DFT results

Q: What does HSE06 hybrid DFT give for Si40C39 (space group I-4, No. 82)?
A: The calculated band gap is 1.00 eV.